Simulation summary

When NiAu5 [Cmmm] is calculated with SevenNet-l3i5 (machine-learned potential), the compression modulus is 112 GPa.
When tetragonal Sn2Hf [I4/mcm] is calculated with HSE06, the lowest optical phonon frequency at Γ (imaginary shown as negative) is 56.72 cm^-1.
We ran TM on MgAl2Se4 [I-42m] (-1.5% biaxial strain in the (001) plane) and found that its V/N is 24.2 Å3/atom.
When rhombohedral RhAg2CsF6 [R-3] is calculated with LDA, the polycrystalline shear modulus in the Voigt-Reuss-Hill approximation is 9.99 GPa, the E_VRH is 27.99 GPa, the elastic stiffness constant C11 is 95.11 GPa, the elastic stiffness constant C12 is 77.28 GPa and the elastic stiffness constant C13 is 40.68 GPa.
When tetragonal ZnCu2Br4 [I-42m] is calculated with vdW-DF-cx, the elastic stiffness constant C13 is 22.41 GPa, the elastic stiffness constant C33 is 31.58 GPa, the elastic stiffness constant C44 is 11.61 GPa, the Poisson's ratio from the Hill-averaged bulk and shear moduli is 0.350, the polycrystalline longitudinal elastic wave velocity vl is 2.754 km s⁻¹ and the transverse acoustic velocity vT in polycrystalline form is 1.323 km s⁻¹.
We ran PET-OMAD-S (machine-learned potential) on hexagonal Au2ScHgSi2 [P-6m2] (+1.5% equibiaxial strain in (0001)) (remark: without LO-TO splitting) and found that its highest optical phonon frequency at Γ is 303 cm^-1.
We ran SCAN on trigonal AlYN2 [P3m1] (-1.5% equibiaxial strain in (10-10)) and found that its elastic strain energy is 4.524 meV/atom and its average in-plane stress (tensile positive) is -3.355 GPa.
When orthorhombic SnAu2BaSe4 [I222] is calculated with HSE06, the computed E_gap is 1.43 eV.